With MACE-MPA-0 (machine-learned potential), we obtain for a neutral vacant S site (next to 2 Nb and 1 W) in a sheet of NbW$_2$S$_6$ (27-atom cell, from the pure elements) a formation energy of 2.7 eV. With SevenNet-l3i5 (machine-learned potential), we obtain for the (001) surface of NaBiO2 (C2/c) (4.8 Å film) a surface energy of 0.2 J/m2.